Simulation summary

r2SCAN+rVV10 run on Sn2TeAt2 (space group R-3m, #166) finished: largest phonon frequency in the Brillouin zone = 139 cm^-1, zone-center wavenumber νLO of the highest longitudinal mode = 137 cm^-1, average phonon frequency = 68 cm^-1, Debye temperature from the mean phonon frequency = 130 K, largest gap in the phonon spectrum = 0 cm^-1, vibrational zero-point energy = 12.6 meV/atom
r2SCAN+rVV10 run on CsHoZnSe3 (space group Cmcm, #63) finished: largest phonon frequency in the Brillouin zone = 246 cm^-1, zone-center wavenumber νLO of the highest longitudinal mode = 246 cm^-1, average phonon frequency = 121 cm^-1, Debye temperature from the mean phonon frequency = 232 K, largest gap in the phonon spectrum = 14 cm^-1, vibrational zero-point energy = 22.5 meV/atom
DFT-r2SCAN run on Pr4O4Se3 (space group Amm2, #38) finished: largest phonon frequency in the Brillouin zone = 552 cm^-1, zone-center wavenumber νLO of the highest longitudinal mode = 519 cm^-1, average phonon frequency = 227 cm^-1, Debye temperature from the mean phonon frequency = 436 K, largest gap in the phonon spectrum = 79 cm^-1, vibrational zero-point energy = 42.3 meV/atom
DFT-r2SCAN run on CuAlSeS (space group Cc) finished: largest phonon frequency in the Brillouin zone = 473 cm^-1, zone-center wavenumber νLO of the highest longitudinal mode = 473 cm^-1, average phonon frequency = 219 cm^-1, Debye temperature from the mean phonon frequency = 420 K, largest gap in the phonon spectrum = 51 cm^-1, vibrational zero-point energy = 40.7 meV/atom
DFT-r2SCAN run on Sr5Cr2N6 (space group C2/c, #15) (remark: may be too low, without LO-TO splitting) finished: largest phonon frequency in the Brillouin zone = 759 cm^-1
r2SCAN+U run on Sr2ErMoO6 (space group P21/c) finished: largest phonon frequency in the Brillouin zone = 790 cm^-1, average phonon frequency = 297 cm^-1, Debye temperature from the mean phonon frequency = 569 K, largest gap in the phonon spectrum = 87 cm^-1, vibrational zero-point energy = 55.2 meV/atom, specific heat at constant volume at 298 K = 0.383 J/(g K)
DFT-r2SCAN run on SmMnSbO (space group P4/nmm, #129) finished: largest phonon frequency in the Brillouin zone = 523 cm^-1, zone-center wavenumber νLO of the highest longitudinal mode = 500 cm^-1, average phonon frequency = 198 cm^-1, Debye temperature from the mean phonon frequency = 381 K, largest gap in the phonon spectrum = 65 cm^-1, vibrational zero-point energy = 36.9 meV/atom
DFT-r2SCAN run on GdZnPO (space group R-3m) finished: largest phonon frequency in the Brillouin zone = 548 cm^-1, zone-center wavenumber νLO of the highest longitudinal mode = 536 cm^-1, average phonon frequency = 233 cm^-1, Debye temperature from the mean phonon frequency = 447 K, largest gap in the phonon spectrum = 33 cm^-1, vibrational zero-point energy = 43.4 meV/atom
DFT-r2SCAN run on ZrMoGe (space group Pnma) finished: largest phonon frequency in the Brillouin zone = 297 cm^-1, average phonon frequency = 191 cm^-1, Debye temperature from the mean phonon frequency = 366 K, largest gap in the phonon spectrum = 0 cm^-1, vibrational zero-point energy = 35.5 meV/atom, specific heat at constant volume at 298 K = 0.267 J/(g K)
DFT-r2SCAN run on AgMgGaF6 (space group P-31c, #163) finished: largest phonon frequency in the Brillouin zone = 563 cm^-1, average phonon frequency = 281 cm^-1, Debye temperature from the mean phonon frequency = 539 K, largest gap in the phonon spectrum = 17 cm^-1, vibrational zero-point energy = 52.2 meV/atom, specific heat at constant volume at 298 K = 0.593 J/(g K)
r2SCAN+rVV10 run on PtS2O6F2 (space group P-3, #147) finished: largest phonon frequency in the Brillouin zone = 1299 cm^-1, zone-center wavenumber νLO of the highest longitudinal mode = 1299 cm^-1, average phonon frequency = 473 cm^-1, Debye temperature from the mean phonon frequency = 907 K, largest gap in the phonon spectrum = 199 cm^-1, vibrational zero-point energy = 87.9 meV/atom
DFT-r2SCAN run on BiPdSbO6 (space group P-31c, #163) finished: largest phonon frequency in the Brillouin zone = 668 cm^-1, average phonon frequency = 359 cm^-1, Debye temperature from the mean phonon frequency = 689 K, largest gap in the phonon spectrum = 127 cm^-1, vibrational zero-point energy = 66.8 meV/atom, specific heat at constant volume at 298 K = 0.319 J/(g K)